- ScSbGa2O6 (space group Pcc2): r2SCAN (remark: doubtful) CBM effective mass 1.41 m_e
- LiAgAl2Te4 (space group #82): r2SCAN CBM effective mass 0.21 m_e